Simulation summary

According to Boltzmann equation in PET-MAD, on a structure that the potential relaxed and DFT didn't, cubic LiTiNiAl (space group F-43m) (temperature: 300) has a direction-averaged lattice thermal conductivity at 300 K from the phonon BTE with a machine-learning interatomic potential of 11.99 W m⁻¹ K⁻¹, a κph at 300 K along the most thermally conductive direction, from the BTE using a machine learning potential (MLP) of 11.99 W m⁻¹ K⁻¹, a Boltzmann-transport lattice thermal conductivity κl along the poorest-conducting direction at 300 K from a machine-learned force field of 11.99 W m⁻¹ K⁻¹, a ratio of maximum to minimum directional lattice thermal conductivity at 300 K from the Boltzmann transport equation with a machine learning interatomic potential of 1.00, a direction-averaged LTC in the isotopically pure limit at 300 K (MLP-based phonon BTE) of 12.59 W m⁻¹ K⁻¹ and an average phonon broadening relative to mode frequency at 300 K from the BTE with a machine-learning force field of 0.99 %.
According to r2SCAN+DMFT at 600 K with no U on the anions and a fixed double counting, paramagnetic, tetragonal AcVO3 (space group I4/mcm) (double counting: fixed, bands: r2scan, kelvin: 600, wavelength: 5000) (remark: as a metal, which may be false) has an energy of the lowest-lying plasmon mode within DMFT (polarisation-averaged or polarised along the best-conducting direction) of 1.57 eV.
According to r2SCAN's bands fitted to HSE06's (with spin-orbit coupling), Se5S (space group P2/c) (temperature: 600, bands: hse06, carriers: holes, doping: 19) has a SOC-included HSE06 gap of the input bands of 1.82 eV.
According to r2SCAN+U, hexagonal Cu3Ga2AlO6 (space group P6_3/mcm) has a compression modulus of 176 GPa.
At the HSE level, ZnBeSe2 (space group P-4m2) shows a theoretical direct band gap of 3.51 eV.
At the r²SCAN level, tetragonal LiNbGa2(211) surface (space group P4/mmm) shows a surface energy σ of 1.59 J m-2.
According to r2SCAN+rVV10, orthorhombic Na3AgTe2 (space group Ibam) has an average volume per atom of 29.2 Å^3/atom.
According to r²SCAN, monoclinic Cd3Ga2Si2As2P2S4 (space group P2) has a modulus of rigidity of 29 GPa and an E of 73 GPa.